orthorhombic zirconium disilicide (space group Cmcm, no. 63), random vacancies on the Si sublattice, concentration 18% on the silicon sublattice, 11.8 per 100 sites overall by PBEsol -> d_min(Zr–Zr) 3.15 Å, minimum Zr–Si nearest-neighbor distance 2.60 Å, d_min(Si–Si) 2.33 Å
tetragonal zirconium trialuminide (space group I4/mmm, no. 139), random vacancies on the Zr sublattice, D0_23 structure, 2.9 defects per 100 lattice sites, i.e. 12% of the Zr sublattice by PBEsol -> d_min(Zr–Zr) 3.91 Å, minimum Zr–Al nearest-neighbor distance 2.77 Å, d_min(Al–Al) 2.69 Å